Calculations on BaSnBi2 [Cmcm] with MACE-MPA-0 (machine-learned potential) yield a bulk modulus of 32 GPa.

With PET-OMAD-S (machine-learned potential), we obtain for Zr5Sn2C3 [R-3m] a bulk modulus of 132 GPa.

Calculations on CoPt3 [P4/nmm] with PBEsol yield a bulk modulus of 271 GPa.

Calculations on V4Fe5Ga [P4/mmm] with PET-OMat-S (machine-learned potential) yield a bulk modulus of 182 GPa.

Calculations on YSc4Ir5 [P4/mmm] with PET-OMat-S (machine-learned potential) yield a bulk modulus of 153 GPa.

Calculations on Be4CdSe2Te3 [R3m] with PET-OMat-S (machine-learned potential) yield a bulk modulus of 54 GPa.

Calculations on ordered In0.6Ga0.4N [I-4m2] with r²SCAN yield a bulk modulus of 159 GPa.

Calculations on Al4GaP5 [I-4] with PET-MAD-S 1.6 (machine-learned potential) yield a bulk modulus of 80 GPa.

Calculations on GaSb [Cmcm] with PET-MAD-S 1.6 (machine-learned potential) yield a bulk modulus of 37 GPa. Measurements on GaSb (F-43m) find a bulk modulus of 56.5 GPa.

With PBEsol, we obtain for Ni3Zn [I4/mmm] a bulk modulus of 200 GPa.

With PBEsol, we obtain for RuFe3Al4 [P4/mmm] a bulk modulus of 191 GPa.

With MACE-MPA-0 (machine-learned potential), we obtain for Ba4Al6O12Te [I-43m] a bulk modulus of 82 GPa.

Calculations on RuGaF6 [R-3] with SevenNet-l3i5 (machine-learned potential) yield a bulk modulus of 37 GPa.

Calculations on NbRu3 [P63/mmc] with PET-OMAD-S (machine-learned potential) yield a bulk modulus of 267 GPa.

Calculations on ScCuGe [P63/mmc] with PET-OMat-S (machine-learned potential) yield a bulk modulus of 96 GPa.

Calculations on Sr4RhAg3 [R-3m] with PET-MAD-S 1.6 (machine-learned potential) yield a bulk modulus of 40 GPa.